crystal & symmetry & system & method & specific surface energy [J m-2] \\
\hline
Zr2Co2Ga3Al7 & I4mm & (101) surface, no spin & r2SCAN meta-GGA & 1.7 \\
rhombohedral PmAlO$_3$ (promethium aluminum oxide) & #167 & (01$\bar{1}$8) surface plane & r2SCAN meta-GGA & 1.7 \\
hexagonal NaBeSb (sodium beryllium antimonide) & #194 & (0001) surface plane & r2SCAN+rVV10 & 0.5 \\
tetragonal Nb$_2$Si$_3$Te & #99 & (0 0 1) surface plane & r2SCAN meta-GGA & 0.7 \\